Crystal	Space group	System	experiment	Functional	Remark	Result
SbNbO4	P-1	-	SbNbO4 (stibiocolumbite, Pna21): refractive index = 2.4588 (at 589 nm, greatest principal value, natural mineral, may contain Ta)	PBEsol	doubtful: it relaxed to a cell whose proportions differ from the given one's by over 8%	lowest optical-branch frequency at the BZ center (negative for an imaginary mode) 51.39 cm^-1; one-third of the trace of the high-frequency dielectric tensor 6.168; direction-averaged n(0) 2.483
TaN	P63/mmc, hexagonal	-4.5% isotropic strain within the (0001) plane	-	optB88-vdW	-	lowest optical-branch frequency at the BZ center (negative for an imaginary mode) 154.4 cm^-1
Ag2ClBr	P3m1	-	-	SevenNet-l3i5 (machine-learned potential)	-	lowest optical-branch frequency at the BZ center (negative for an imaginary mode) 19.67 cm^-1
InGa3Sb4	Amm2	-	-	PBEsol	-	lowest optical-branch frequency at the BZ center (negative for an imaginary mode) 30.33 cm^-1
Pb2SeTe	R-3m	-	-	LDA	-	lowest optical-branch frequency at the BZ center (negative for an imaginary mode) 30.21 cm^-1
Al2YSi2	P-3m1, trigonal	-	-	r2SCAN	-	lowest optical-branch frequency at the BZ center (negative for an imaginary mode) 153.8 cm^-1
ordered Sc0.25Al0.75N	Pm-3m, cubic	under an applied pressure of 4 GPa	-	r2SCAN	-	lowest optical-branch frequency at the BZ center (negative for an imaginary mode) 265.8 cm^-1; one-third of the trace of the high-frequency dielectric tensor 5.925; direction-averaged n(0) 2.434; linear birefringence (e-ray index minus o-ray index) 0.000
Mg5S2Se2Te	I-4m2, tetragonal	-	-	PET-OMAD-S+D3(BJ) (machine-learned potential)	-	lowest optical-branch frequency at the BZ center (negative for an imaginary mode) 38.52 cm^-1
CuLi2Sb	Fm-3m	on the lattice of NaLi2Sb	-	r2SCAN	-	lowest optical-branch frequency at the BZ center (negative for an imaginary mode) -76.86 cm^-1
β-CuCl	-	-2% [1-100] uniaxial strain	-	PET-OMat-S+D3(BJ) (machine-learned potential)	-	lowest optical-branch frequency at the BZ center (negative for an imaginary mode) 25.50 cm^-1
Mg2GeTiO6	Cc, monoclinic	-	-	SevenNet-l3i5+D3(BJ) (machine-learned potential)	-	lowest optical-branch frequency at the BZ center (negative for an imaginary mode) 73.04 cm^-1
Co5Pd3Si8	Cm, monoclinic	-	-	MACE-MPA-0 (machine-learned potential)	-	lowest optical-branch frequency at the BZ center (negative for an imaginary mode) 58.48 cm^-1
Ag3In	P-3m1	+2.4% biaxial strain in the (0001) plane	-	PET-OMat-S (machine-learned potential)	-	lowest optical-branch frequency at the BZ center (negative for an imaginary mode) 51.47 cm^-1
ordered CdS0.5Se0.5	P-4m2, tetragonal	+1.5% isotropic strain within the (001) plane	-	PBEsol	-	lowest optical-branch frequency at the BZ center (negative for an imaginary mode) 47.25 cm^-1
AlInSc2N4	C2/m, monoclinic	uniaxial strain ∥ [100]: +2.4%, transverse dimensions constant	-	PET-OMat-S (machine-learned potential)	-	lowest optical-branch frequency at the BZ center (negative for an imaginary mode) 127.6 cm^-1
ordered Rb0.5K0.5Cl	P4/mmm, tetragonal	-2.4% [001] uniaxial strain	-	PBE	-	lowest optical-branch frequency at the BZ center (negative for an imaginary mode) 29.39 cm^-1; one-third of the trace of the high-frequency dielectric tensor 2.595; direction-averaged n(0) 1.611; linear birefringence (e-ray index minus o-ray index) -0.003